First-principles data

According to LDA, AlCo2Ag (P4/mmm) has an E_form of 0.0 eV atom⁻¹.
According to PET-OMAD-S (machine-learned potential), NbTaAl2 (I4/mmm) has an E_form of -0.2 eV atom⁻¹.